Computed values

Compound  Space group  System  Theory  Remark  Result
tungsten substituted for aluminum at the coincidence-site-lattice (CSL) interface of Al3Sc(111) and Ti(0001)  -  preferred site, one solute per 0.87 nm², interface cell of 1:4 surface cells, relative rotation 0°, strain applied to Ti -1.6% and -1.6%  r²SCAN  an idealized interface, with no sites tried inside the Ti  minimum W-Ti distance from the solute 2.73 Å; minimum W-Al distance from the solute 2.80 Å; minimum W-Sc distance from the solute 2.92 Å; magnetic moment of the W solute (Hirshfeld) 0.00 μ_B; Voronoi atomic volume of segregated W 16.6 Å³
formation of CH2CHCH* and H* from CH2CHCH2* on the Al/Rh-terminated RhAl(110) slab with AlCl preadsorbed at a surface density of 5.9 nm⁻²  -  slab area 1.01 × 10⁻¹⁴ cm² per cell  r²SCAN+rVV10//rev-vdW-DF2  not checked against measurements; an adsorbed state may be short-lived  reaction energy with each species adsorbed separately 0.85 eV
the reaction Ir(CH2CHCH2)3* → Ir(CH2CHCH2)2(CH2CHCH)* + H* on Ir(211) precovered with 7.7 CO per nm²  -  1.82 nm² cell  harmonic transition-state theory on r²SCAN+rVV10//rev-vdW-DF2  the same calculation in rev-vdW-DF2 missed its lab check on clean surfaces' barriers; may be too fast, as any rise to the separated fragments isn't counted  log₁₀ of the forward rate constant k_f (s⁻¹) at 200 °C 6.3; log₁₀ of the forward rate constant k_f (s⁻¹) at 300 °C 7.4; log₁₀ of the forward rate constant k_f (s⁻¹) at 400 °C 8.2
adsorbed layer of atomic oxygen on the Al-terminated RuAl(100) surface  -  O coverage of 9.8 atoms/nm²  RPBE on rescaled rev-vdW-DF2 geometries  the same calculation in rev-vdW-DF2 missed its lab check on pure metals; the layer reconstructs the surface, and other reconstructions may be lower  ⟨E_ads⟩ per O, reference H2O(g) − H2(g), negative if exothermic -0.68 eV
W2C  P-31m  F migration by the interstitial mechanism, at the highest saddle for diffusion within the (001) plane, F next to 6 W and 3 C  r²SCAN  -  nearest F–W separation 2.15 Å; nearest F–C separation 2.42 Å; separation of the fluorine atom from the closest ideal F-neighboring tungsten lattice site 1.89 Å; F hop length 3.08 Å
SiH3(NiPr2) on the bare palladium (111) surface  -  coverage 0.95 per nm², reacted: split into SiC6H14N (on Pd) and 3 × H (on Pd), 3 Si-H bonds opened  rev-vdW-DF2  the same calculation in r2SCAN+rVV10 missed its lab check; other products may be lower  adsorption energy with surface reaction, referenced to the gas-phase molecule (exothermic negative) -4.26 eV
gold in place of an titanium atom in amorphous TiB2  -  averaged over the different sites  RPBE on r²SCAN geometries  not checked against measurements; a learned potential made the glass; some hops don't start from their lowest state; some hops differ from the host atom's; sites were chosen for an easy hop of the host's atom  impurity–vacancy binding energy with a neighboring V_Ti (positive values mean attraction) 0.20 eV
gallium arsenide (GaAs)  -  C–Sn defect pair (C_As–Sn_Ga), charge 0, atom: As with 3 Ga at 2.46 to 2.48 Å and 1 Sn at 2.64 Å, 2.6 Å from the defect  r²SCAN  -  As Bader charge q (ground state) -0.68 e; defect-induced change in the Bader charge on arsenic -0.01 e
tantalum nitride (TaN)  P-6m2, hexagonal  vacancy-mediated migration of Fe, on the N sublattice, in a pair with one N vacancy  RPBE on r²SCAN geometries  not checked against measurements; a lower path may be missing; activation energies built on it missed their lab check  in-plane migration barrier, (001) plane 3.82 eV; upper bound on the migration barrier for three-dimensional diffusion 5.70 eV; E_saddle,max (solute hops) − E_min (solute–vacancy pair) 2.47 eV
beta-ZrF4 (-111)  -  ligand transfer F* + AlCl2(CH3) → Cl* + AlFCl(CH3), which hands Cl to a top Zr atom (originally bonded to 6 F), periodic surface cell, 1.80 nm² in area  ωB97M-V//r²SCAN+rVV10  not checked against measurements  pre-reaction adsorption energy, negative for a bound state -1.64 eV; ΔE (separated reactants → separated products) 0.06 eV; final-state energy before desorption, relative to the separated reactants -1.37 eV; ΔE_des of the gaseous product 1.43 eV
gas-phase reaction SiHCl(NH2)2 + NH3 → SiH(NH2)3 + HCl  -  -  r²SCAN-D4//ωB97X-D3(BJ)  the same calculation in ωB97M-V missed its lab check on activation energies  TS enthalpy at 298 K relative to separated reactants (singlet pathway, step 2 of 2) -4.7 kJ mol⁻¹
reaction Ti(CH3)2(Cp)* → Ti(CH3)2* + (Cp)* on Si/Ti-terminated C54-TiSi2(131) (axes a < b < c)  -  -  harmonic transition-state theory on optB88-vdW//rev-vdW-DF2  the same calculation in rev-vdW-DF2 missed its lab check on barriers; a much lower path may exist; DFT didn't follow the whole path  log₁₀ of the forward rate constant k_f (s⁻¹) at 200 °C -0.7; log₁₀ of the forward rate constant k_f (s⁻¹) at 300 °C 1.8; log₁₀ of the forward rate constant k_f (s⁻¹) at 400 °C 3.5; log10 of the site-normalized backward rate constant in s⁻¹ at unit coverages, 300 °C -3.8
the gas-phase ligand exchange Rh(Me-amd)(CO)2 + Zn(C2H5)2 → Rh(C2H5)(CO)2 + Zn(Me-amd)(C2H5)  -  Me-amd: N,N'-dimethylacetamidinate  r²SCAN-D4//ωB97X-D3(BJ)  not checked against measurements; the saddle lies below the separated products  enthalpy of activation at 298 K (singlet pathway, from separated reactants) -12.0 kJ mol⁻¹
one vanadium atom on an unsupported 1H-WS2 monolayer with two neighbouring columns of sulfur removed  -  -  rev-vdW-DF2 on r²SCAN+rVV10 geometries  the same calculation in r2SCAN+rVV10 missed its lab check  E_TS − E_free atom for penetration through the sheet -2.67 eV; energy relative to an adatom on the pristine sheet at the transition state for passing through -0.46 eV
amorphous indium-gallium oxide (1:2 In:Ga)  -  In atom (bonded to 6 O at 2.09 to 2.30 Å), quenched sample no. 6, free of defects  LAK on r²SCAN geometries  such values missed their lab check, which had only other elements; a learned potential made the glass  nuclear quadrupole interaction constant C_Q(¹¹⁵In) 108 MHz
ordered Ge0.25Si0.75  P-4m2, tetragonal  substitutional F impurity at the Ge site, ordered alloy  HSE  this method missed its lab check  donor level (0/+) below E_c 0.62 eV
4H-SiC  P63mc, hexagonal  Be–Ti defect pair (Be_Si–Ti_Si), 4H polytype, charge 0, spin 1, on the hexagonal site of Si and the quasi-cubic site of Si, about Cs symmetry, nucleus: C with 1 Be at 1.79 Å, 2 Si at 1.85 Å and 1 Ti at 2.01 Å, 3.03 Å from the atom with the most spin  r²SCAN on HSE06 geometries  -  local spin population from Voronoi analysis 0.266 electrons
decomposition of surface-bound RhH(PF3)4 to surface-bound Rh(PF3)4 and H on Rh(111) with 5.7 coadsorbed NH per nm²  -  slab area 1.57 × 10⁻¹⁴ cm² per cell  harmonic transition-state theory on optB88-vdW//rev-vdW-DF2  the same calculation in rev-vdW-DF2 missed its lab check on clean surfaces' barriers; any barrier to entering the layer is left out; may be too fast, as any rise to the separated fragments isn't counted  log10 of the unblocked reaction probability per gas-surface encounter at 300 °C (no blocking by the layer) 0.0
niobium arsenide (NbAs)  I41md, tetragonal  self-supporting film (orientation (112), thickness 0.68 nm), 6-atomic-layer slab with inequivalent surfaces, ordered F overlayer adsorbed on the Nb-terminated top at a coverage of 3.2 atoms nm⁻², current in the [11-1] direction at 300 K  RPBE on rescaled r²SCAN geometries  not checked against measurements; functionals differ widely on its moments; very sensitive to the Fermi level; for the clean film: very sensitive to the Fermi level  ballistic conductance normalized to the clean-film value in the same crystallographic direction 0.866
reaction N2H4* → 2 NH2* on Ru(10-15) precovered with 2.2 tmm per nm²  -  1.35 nm² cell, tmm: trimethylenemethane  harmonic transition-state theory on optB88-vdW//rev-vdW-DF2  the same calculation in rev-vdW-DF2 missed its lab check on clean surfaces' barriers; the layer has a lower arrangement that the search missed; counts from the reactant's rearranged layer; the search may have missed a lower arrangement of the layer; any barrier to entering the layer is left out  log10 of the unblocked reaction probability per gas-surface encounter at 300 °C (no blocking by the layer) 0.0
a single Pd adatom at a B step (with a triangular microfacet) of Hf(0001)  -  -  transition-state theory on RPBE with PBEsol's prefactor  the same calculation in r2SCAN+rVV10 missed its lab check on barriers; the program warned about an electronic state; only a scale, as the barrier is under 3 kT  single-path hop rate of a step-attached adatom along the step foot at 400 °C 1e+11 s⁻¹
hexagonal La2O3  -  substitutional Co impurity at the La site, charge +2, spin 3, about Cs symmetry, nucleus: Co with 4 O at 1.79 to 1.84 Å, part of the defect and with the most spin  HSE  transition-metal guests' couplings missed their lab check; a lower, rearranged state exists; the orbital term is left out, and may be large  ⁵⁹Co Fermi contact coupling constant -122 MHz; anisotropic ⁵⁹Co hyperfine parameter b (A∥ = a + 2b) -2.23 MHz
initially bare SrO-terminated tetragonal SrTiO3(001) surface with 2 F in place of each of 2.5 O per nm²  -  periodic surface cell, 1.21 nm² in area  r²SCAN+rVV10  -  average Bader charge, before surface modification, on surface Sr atoms that receive 2 added F 1.61 e; final-state mean Bader charge of surface strontium bonded to 2 added F 1.66 e; d_bb(Sr–O), mean over intact back bonds, before modification, surface Sr bonded to 2 added F 2.664 Å; mean bond distance from surface Sr carrying 2 added F to its back-bonded O neighbours, intact bonds, after modification 2.785 Å
tantalum atom replacing nickel at the Σ3 [1-10](111) symmetric tilt grain boundary in NiAl of CsCl type  -  solute on the Ni site 1.2 Å away from the interface plane, boundary area of 0.57 nm² per solute atom  r²SCAN  not checked against measurements  segregation energy relative to a substitutional site in bulk NiAl (negative = favorable segregation) 0.09 eV